Within r2SCAN+rVV10, a freestanding (001)-oriented HfO2 thin film 6 cation layers thick, cut from the ferroelectric orthorhombic Pca2_1 phase (polar axis [001], 1 H2O added to each side of the 26 Å² surface cell, positive and negative refer to the as-cut polarization) (remark: not checked against measurements; the film left that phase as it relaxed, and what it became depends on the search) is found to have an effective coordination number (ECoN) of cation layer 1 from the positive polar face of 6.0, an effective coordination number (ECoN) of cation layer 2 from the positive polar face of 6.7, an effective coordination number (ECoN) of cation layer 3 from the positive polar face of 6.8, an effective coordination number (ECoN) of cation layer 4 from the positive polar face of 6.8, an effective coordination number (ECoN) of cation layer 5 from the positive polar face of 6.7 and an effective coordination number (ECoN) of cation layer 6 from the positive polar face of 6.0.
Within r2SCAN+rVV10, a freestanding (101)-oriented ZrO2 thin film 4 cation layers thick, cut from the ferroelectric orthorhombic Pca2_1 phase (bulk P ∥ c, clean slab) (remark: not checked against measurements) is found to have an effective coordination number (ECoN) of cation layer 1 from the positive polar face of 5.2, an effective coordination number (ECoN) of cation layer 2 from the positive polar face of 6.6, an effective coordination number (ECoN) of cation layer 3 from the positive polar face of 6.3 and an effective coordination number (ECoN) of cation layer 4 from the positive polar face of 4.9.
a freestanding (010)-oriented Hf0.5Zr0.5O2 thin film 6 cation layers thick, cut from the ferroelectric orthorhombic Pca2_1 phase (unpassivated surfaces, +1.5% equibiaxial strain, polar direction c, Hf and Zr ordered in alternate layers) was studied in r2SCAN+rVV10 (remark: not checked against measurements; it may have no barrier to the lower form; only metastable), where its CN_eff (cation layer 1 from the surface, two-face average) equals 5.2, its CN_eff (cation layer 2 from the surface, two-face average) equals 6.8 and its CN_eff (cation layer 3 from the surface, two-face average) equals 6.8.